Calculated properties

Compound; Space group; System; Method; Remark; Result
an O vacancy with 2 N in place of 2 O beside it near the interface of amorphous HfO2 on monolayer WS2; -; 1.1 Å into the amorphous HfO2 from interface 1; HSE06+D3(BJ); "one site in one model; involves a charge at which two N have bonded as N2 or its anion; the defect moves or rebonds away from this site; includes a wider rearrangement of the stack; this method missed its lab check"; "+6/+5 transition energy above the valence-band top of single-layer WS2 1.13 eV; +5/0 transition energy above the valence-band top of single-layer WS2 1.40 eV"
IrO2; P4_2/mnm; boron trapped by the oxygen vacancy, B with 3 O in its coordination shell, host Ir pushed out of the lattice sites; r2SCAN; not checked against measurements; "vacancy trapping energy of interstitial boron neglecting zero-point energy (positive when trapping is favorable) 0.59 eV; interstitial B–vacancy binding energy including zero-point energy (positive = attractive) 0.61 eV"
OH-terminated α-cristobalite SiO2(101) with 4.9 single Si-OH groups per nm²; -; band of the antisymmetric Si-O stretch of O bonded to two Si (one mode per cell) at the reacting site before the step O-SiMe3* + SiCl4 → O-SiCl3* + SiMe3Cl (earlier: SiMe3(NMe2) binds at O-H and loses NMe2 as HNMe2), in-plane cell area of 1.6 nm²; rev-vdW-DF2; such values missed their lab check in r2SCAN+rVV10; harmonic vibrational frequency 1042 cm⁻¹
YAl3N4; Cm; Rh on Y's site, an ordered alloy; DD-RSH-CAM; -; "ZPL position for electron capture by a center of charge +1 2.30 eV; Franck-Condon shift d_FC for capture of an electron by a center of charge +1 0.80 eV; mean phonon energy ħω for electron capture at q = +1 80 meV; lower-bound estimate of the Huang–Rhys parameter S for electron trapping in charge state +1 10.0; classical electron capture barrier ΔE_b (initial charge +1) 0.71 eV; vertical emission energy for radiative electron capture by the +1 state 1.50 eV"
Pca2_1 HfO2:(Al,Gd) with 6.25% Al and 6.25% Gd on the cation sublattice and 3.12% charge-compensating V_O on the O sublattice; -; stress-free, one Hf28Al2Gd2O62 SQS, monodomain, 1 = long axis, 3 = polarization direction with fluorite as the nonpolar reference; PBEsol; "not checked against measurements; the polar phase is strongly distorted"; "piezoelectric coefficient e31 -0.04 C/m²; piezoelectric coefficient e32 -0.77 C/m²; piezoelectric coefficient e15 0.24 C/m²; piezoelectric coefficient e24 1.38 C/m²"
bixbyite In2O3; -; substitutional Zn impurity at the In site next to a substitutional Sn impurity at the In site (ZnIn–SnIn), charge +1, spin 1/2, on the In site with 6 O at a mean 2.19 Å and the In site with 6 O at a mean 2.19 Å, about C1 symmetry, nucleus: In with 6 O at 2.15 to 2.19 Å, 2.17 Å from the atom with the most spin; DD-PBE0 on HSE06 geometries; "a lower, rearranged state exists; the isotropic part lacks core polarization"; "A_iso(¹¹⁵In) -118 MHz; ¹¹⁵In anisotropic HF coupling A_aniso (A∥ = A_iso + 2A_aniso) -3.30 MHz"
baddeleyite-type HfO2; -; Cu in an interstitial position next to a substitutional Ba impurity at the Hf site (Cu_i–Ba_Hf), charge 0, spin 1/2, about C1 symmetry, nucleus: Hf with 7 O at 2.06 to 2.22 Å and 1 Cu at 2.55 Å, 2.55 Å from the atom with the most spin; HSE06; "hardly checked against measurements for such a metal; the isotropic part lacks core polarization"; "¹⁷⁷Hf A-tensor eigenvalue of smallest magnitude -5.13 MHz; principal component of A(¹⁷⁷Hf) with the second-largest magnitude -5.44 MHz; hafnium-177 hyperfine interaction tensor eigenvalue farthest from zero -6.19 MHz"
amorphous In-Ga-Zn-O (In:Ga:Zn = 1:1:4); -; O atom (of those within 4 Å) whose 1s level changes most at an O vacancy (charge 0); r2SCAN with a full core hole; "such values missed their lab check; a learned potential made the glass; some sites may ionize in a larger cell; some sites include a lasting rearrangement of the glass"; "O K-edge XAS centroid (528–548 eV, 1 eV broadening, calibrated to the measured ZnO peak), averaged over the 5 sites bonded to 1 Ga and 3 Zn 538.56 eV; O K-edge XAS centroid (528–548 eV, 1 eV broadening, calibrated to the measured ZnO peak), averaged over the 3 sites bonded to 2 In and 2 Zn 538.50 eV; site-averaged O K-edge XANES centroid for O coordinated by 1 In + 1 Ga + 2 Zn (3 sites, range 528–548 eV, broadening 1 eV, aligned to the experimental ZnO peak) 538.70 eV; spectral center of mass of the oxygen K-edge XAS within 528–548 eV, after 1 eV broadening and alignment to the measured ZnO peak, mean over the 5 oxygen sites 4-fold coordinated by zinc 538.48 eV; O K-edge onset shift relative to the same atom without the defect, averaged over 25 sites -0.21 eV; defect-induced shift of the O K-edge XAS onset for the same atom (lowest of 25 sites) -0.70 eV"
diamond cubic Si; Fd-3m; Pt on Si's site next to interstitial F, net spin 1 μB at charge 0 and 0 μB at charge -1, in a metastable form at charge 0; HSE06; -; "(0/−) CTL above the VBM 0.50 eV; (0/−) CTL below the CBM 0.64 eV"
bare CoO(100); -; reaction Co* + Hacnac(g) → Co(acnac)* + H* (on O) (acnac = 4-iminopent-2-en-2-olate) at a top Co atom (originally bonded to 5 O), 1.42 nm² cell; HSE06-D3(BJ)//r2SCAN+rVV10; "not checked against measurements; another spin state is close in energy"; ΔE of ligand uptake -1.17 eV
Re; P6_3/mmc; -; RPBE on rescaled r2SCAN geometries; not checked against measurements; bulk ballistic conductance per unit area along [11-2-3] at 300 K 1.38 ×10¹⁵ S/m²
TaSi2; P6_222; In diffusion via vacancies, Si-site substitutional–vacancy pair, vacancy also on the Si site; PBEsol on r2SCAN geometries; "not checked against measurements; activation energies built on it missed their lab check"; "barrier to migration parallel to the (001) plane 0.98 eV; E_m (3D), upper bound 1.02 eV; E_saddle,max (solute hops) − E_min (solute–vacancy pair) 0.72 eV"
gaseous GeF(OH); -; name: fluoro(hydroxo)germanium; binary-encounter-Bethe (BEB) theory on Hartree-Fock orbitals with an ωB97M-V threshold; this method missed its lab check; peak value of the total electron ionisation cross-section Q_ion 5.51 Å²
hydroxylated α-Al2O3(0001) surface bearing 15.3 bridging OH per nm²; -; reaction O-H* + Pt(MeCp)Me3 → O-Pt(MeCp)Me2* + CH4 (first ligand exchange), in-plane supercell area of 1.37 nm²; r2SCAN+rVV10; -; change in slab dipole per cell along the outward normal from before to after the step, once any volatile product has left -0.25 e Å
hydrogen loss from adsorbed SiH3Cl (SiH3Cl* → SiH2Cl* + H*) on the Si-terminated C54-TiSi2(111) slab carrying 3.7 preadsorbed N(CH3)2/nm²; -; in-plane cell area 1.36 nm²; harmonic transition-state theory on r2SCAN+rVV10//rev-vdW-DF2; "the same calculation in rev-vdW-DF2 missed its lab check on clean surfaces' barriers; any barrier to entering the layer is left out; no saddle, as the path falls straight to the products"; log10 of the reactive uptake coefficient at 300 °C, excluding site blocking by the layer -2.2
Si vacancy near the Si4O5N2/Si(001) interface; -; in the silicon, 1.0 Å away from interface 1; HSE06; "one site in one model; one charge is only metastable; its rebonding leaves an atom further out short of a bond; this method missed its lab check"; +2/+1 CTL with respect to the VBM of Si -0.19 eV
pristine Mo(110) slab; -; "band of the bend of CH bonded to two C and Co (the 2nd highest in wavenumber of 6 such; one mode per cell) at the reacting site after the step CoCp(CO)2 → Co(C5H5)(CO)* + CO*, in-plane cell area of 1.1 nm²"; rev-vdW-DF2; "not checked against measurements; the product may have lower forms"; I_IR per cell (E ⊥ surface) 0.0 km/mol
bare Ru(0001); -; "C atom (bonded to 3 H and N; one of 8 alike) of intact adsorbed Zr(NMe2)4, coverage 0.99 per nm²"; RPBE ΔSCF on r2SCAN+rVV10 geometries; not checked against measurements; core-level C 1s binding-energy shift (relative to C bonded to 3 H and N in gaseous Zr(NMe2)4, a mean over 8 such atoms, after adding the adsorbate-free surface's work function) -0.54 eV
hexagonal La2O3; -; substitutional Y impurity at the La site next to a substitutional N impurity at the O site (YLa–NO), charge 0, spin 1/2, on the O site with 6 La at a mean 2.73 Å, about Cs symmetry, nucleus: O with 4 La at 2.36 to 2.45 Å, 5.01 Å from the atom with the most spin, mean of 2 alike; DD-PBE0 on HSE06 geometries; -; "¹⁷O Fermi contact term -2.22 MHz; A_dip(¹⁷O) (A∥ = A_iso + 2A_dip) -1.15 MHz; ¹⁷O quadrupolar coupling constant C_Q -0.54 MHz; net unpaired spin inside the atomic Voronoi polyhedron 0.006 electrons"
amorphous Ga2O3; -; "Ga atom (bonded to 5 O; 3.06 Å from the defect) at interstitial H (charge -1; as a hydroxyl; nearest metals Ga at 2.5 Å, Ga at 2.6 Å, Ga at 3.1 Å, Ga at 3.1 Å and Ga at 3.2 Å)"; r2SCAN; "such values missed their lab check; a learned potential made the glass; metals trap two of the electrons; includes a lasting rearrangement of the glass"; "nuclear quadrupole coupling constant C_Q of ⁷¹Ga -20.5 MHz; electric-field-gradient (EFG) asymmetry η 0.58"
amorphous InGaZnO4 (cooled at 3 K/ps); -; O atom (bonded to 2 Ga and 1 Zn at 1.85 to 1.96 Å), defect-free, quenched sample 6; r2SCAN; "such values missed their lab check; a learned potential made the glass"; "¹⁷O quadrupole coupling constant (C_Q) 4.82 MHz; electric-field-gradient (EFG) asymmetry η 0.77"
ordered Ge0.25Si0.75; P-4m2; substitutional Mg impurity at the Si site (MgSi), at the 2g position of the ordered alloy, a site surrounded by 2 Si and 2 Ge atoms at 2.38 Å on average; DD-RSH-CAM; "a charge may not be stable; this method missed its lab check"; lowest value of q among the stable charge states -2 e
amorphous Ga-Zn oxide (Ga:Zn = 1:5); -; "O atom (of a hydroxyl; neighbours Zn at 1.97 Å (which has 4 O), Zn at 1.98 Å (4 O), Zn at 2.46 Å (5 O); H at 0.971 Å; 0.97 Å from the defect) at interstitial H (charge +1; as a hydroxyl; nearest metals Zn at 2.3 Å, Zn at 2.3 Å, Zn at 2.5 Å, Zn at 2.6 Å and Zn at 2.6 Å)"; HSE06 on r2SCAN geometries; "such values missed their lab check; a learned potential made the glass"; "¹⁷O quadrupole coupling constant (C_Q) -5.98 MHz; electric-field-gradient (EFG) asymmetry η 0.83"
interstitial O in amorphous Ga-Zn-O with an Ga/Zn atomic ratio of 1/1; -; where the defect of charge 0 is a peroxide species, first O coordinated to Ga at 1.93 Å and Zn at 2.02 Å, second to Zn at 1.96 and 1.96 Å; DD-PBE0; "a learned potential made the glass; not checked against measurements, and a related check on crystals missed; a single hole may be bound too weakly; one site in one model; may include the glass's own relaxation"; U_eff -0.43 eV